Calculated properties

ωB97X-D3(BJ) predicts that the gas-phase conversion of Ti(N(CH3)2)4 to Ti(N(CH3)2)3(SiHCl2) by SiH2Cl2 with elimination of HN(CH3)2 has a Ti-N distance (reacting bond in the first reactant) of 1.90 Å, a Ti-N Mayer bond order (reacting bond in the first reactant) of 0.96, a Hirshfeld charge on the Ti in the first reactant of 0.51 e, a H-Si distance (reacting bond in the second reactant) of 1.47 Å and a H-Si Mayer bond order (reacting bond in the second reactant) of 0.94. ωB97X-D3(BJ) gives the transition state of the gas-phase protolysis Ti(N(CH3)2)2Cl2 + HCl → Ti(N(CH3)2)Cl3 + HN(CH3)2 (singlet path) a Ti-N distance (breaking bond) of 1.95 Å, a Ti-N Mayer bond order (breaking bond) of 0.84, a H-Cl distance (breaking bond) of 1.50 Å, a H-Cl Mayer bond order (breaking bond) of 0.66, a Ti-Cl distance (forming bond) of 3.62 Å and a Ti-Cl Mayer bond order (forming bond) of 0.13. B3LYP-D4/C-PCM gives the first transition state in the aqueous cleavage of the Ti-N bond of Ti(OH)3-NH2 (a cluster model of the oxidised surface of a nitride of Ti) by HCl (3 further explicit waters, etchant at 1 mol/L, its parts already together, a path on which the metal first binds the new group; at this point: Ti-Cl forms) a Ti-N distance (bond to the leaving group) of 2.181 Å, a Ti-Cl distance (forming bond) of 2.845 Å and an angle between the forming bond and the bond to the leaving group of 82 degrees.